First-principles data

## TaWMoP$_3$ (P3m1)
LDA results
enthalpy of formation: -0.76 eV per atom

## PbCdS$_2$ (P4/mmm)
PBEsol results
enthalpy of formation: -0.49 eV per atom

## Fe$_5$Pt$_3$Ni$_4$ (Pm)
optB88-vdW results
remark: doubtful: it includes the strain energy of another functional's geometry
enthalpy of formation: -0.11 eV per atom

## Mg$_2$Pb$_2$As$_3$P (R3m)
r2SCAN results
enthalpy of formation: -0.23 eV per atom

## Cu$_2$GaAlTe$_4$ (I$\bar{4}$)
rSCAN results
remark: doubtful: it includes the strain energy of another functional's geometry
enthalpy of formation: -0.40 eV per atom

## TiMoCu6 (Pmm2)
PBEsol results
enthalpy of formation: 0.09 eV per atom

## In3NPAs (P3m1)
PBE results
remark: doubtful: it includes the strain energy of another functional's geometry
enthalpy of formation: 0.08 eV per atom

## HfSi6C7 (R3m)
MACE-MPA-0 (machine-learned potential) results
enthalpy of formation: -0.15 eV per atom

## Pd$_2$CoNiGe$_2$ (P$\bar{6}$m2)
r2SCAN results
remark: doubtful: it includes the strain energy of another functional's geometry
enthalpy of formation: -0.19 eV per atom

## CaZnAsBr (R3m)
LDA results
enthalpy of formation: -0.67 eV per atom

## Zn$_7$S$_4$Se$_3$ (R3m), R3m-ordered, unlike-pair fraction 14%
PBEsol results
enthalpy of formation: -0.74 eV per atom

## CaGa$_5$ (F$\bar{4}$3m)
PBE results
enthalpy of formation: -0.19 eV per atom

## CaIrO3-type gallia
PBEsol results
enthalpy of formation: -1.69 eV per atom
measured: Ga2O3 (C2/m): formation enthalpy = -1089 kJ/mol (298.15 K)

## MnFe$_5$Se$_6$ (P$\bar{3}$m1)
MACE-MPA-0 (machine-learned potential) results
enthalpy of formation: -0.12 eV per atom

## Ti18Fe5Sn4 (Pm)
PBE results
enthalpy of formation: -0.27 eV per atom

## nickel monosilicide (P6$_3$/mmc), wurtzite input cell
MACE-MPA-0 (machine-learned potential) results
enthalpy of formation: -0.05 eV per atom
measured: NiSi (Pnma): formation enthalpy = -20.5 kcal/mol, or -0.444 eV/atom (298 K, listed as formation energy)

## C$_3$Si$_2$ (R3m)
RPBE results
remark: doubtful: it includes the strain energy of another functional's geometry
enthalpy of formation: 0.47 eV per atom

## ScIn2P2As (P-6m2)
MACE-MPA-0 (machine-learned potential) results
remark: doubtful: it includes the strain energy of another functional's geometry
enthalpy of formation: -0.24 eV per atom

## WVS4 (P-6m2)
LDA results
remark: doubtful: it includes the strain energy of another functional's geometry
enthalpy of formation: -1.05 eV per atom

## Co$_3$Ir (Pmm2)
PBE results
enthalpy of formation: 0.01 eV per atom

## Sc3YAl2N6 (Pmm2)
LDA results
remark: doubtful: it includes the strain energy of another functional's geometry
enthalpy of formation: -1.89 eV per atom

## GeTe$_2$O$_6$ (P2$_1$/c)
MACE-MPA-0 (machine-learned potential) results
enthalpy of formation: -1.41 eV per atom

## SiGe (P6$_3$/mmc)
LDA results
enthalpy of formation: 0.35 eV per atom

## AgAlSi$_2$N$_4$ (I$\bar{4}$)
r2SCAN results
remark: doubtful: it includes the strain energy of another functional's geometry
enthalpy of formation: -0.85 eV per atom